First-principles data

Calculations on W5B21 in P63/m with DFT (r2SCAN) (remark: in the model cell's axes, which needn't be the real crystal's) yield an elastic modulus C12 of 108 GPa, an elastic modulus C13 of 148 GPa, an elastic modulus C33 of 560 GPa and an elastic modulus C44 of 272 GPa.